DFT results

AgGaTeSe (I212121, orthorhombic) was studied in r²SCAN+rVV10, where its density equals 5.86 g/cm³, its energy above competing phases equals 15 meV/atom and its cohesive energy equals 3.25 eV/atom. Within r²SCAN, Chevrel LiMo6Se8 is found to have a density of 6.43 g/cm³, an energy above competing phases of 25 meV/atom, a cohesive energy of 4.40 eV/atom and a states at Fermi level of 0.59 per eV per atom. Within r²SCAN, KTaB2O6 (Pmn21, orthorhombic) is found to have a density of 4.16 g/cm³, an energy above competing phases of 13 meV/atom and a cohesive energy of 6.59 eV/atom. Ce3CoC4 (Immm, orthorhombic) was studied in r²SCAN, where its density equals 7.55 g/cm³, its energy above competing phases equals 155 meV/atom, its cohesive energy equals 6.07 eV/atom and its states at Fermi level equals 0.85 per eV per atom. Zr3SnN (Cmcm, orthorhombic) was studied in r²SCAN, where its density equals 7.35 g/cm³, its energy above competing phases equals -7 meV/atom, its cohesive energy equals 6.17 eV/atom and its states at Fermi level equals 0.39 per eV per atom. Cd2ZnS3 (Cmc21) was studied in r²SCAN, where its density equals 4.60 g/cm³, its energy above competing phases equals 4 meV/atom and its cohesive energy equals 2.94 eV/atom. Mg2CdZnS4 (Pmn21, orthorhombic) was studied in r²SCAN, where its density equals 3.27 g/cm³, its energy above competing phases equals 18 meV/atom and its cohesive energy equals 3.49 eV/atom. Within r²SCAN, NdPtGe (I41md, tetragonal) is found to have a density of 10.29 g/cm³, an energy above competing phases of 10 meV/atom and a states at Fermi level of 0.62 per eV per atom.